Computed values

fourth transition state in the aqueous cleavage of the Si-O bond of SiF3-OAl(OH)3⁻ (a cluster model of a silicate of Al) by water (helped by H3PO4), 3 further explicit waters, etchant at 1 mol/L, associative path; at this point: H transfer
functional: ωB97M-V/SMD//B3LYP-D4
Si(central)–O(leaving) Wiberg index: 0.49
IAO partial charge of the central Si: 1.94 e
IAO charge on the leaving O: -0.86 e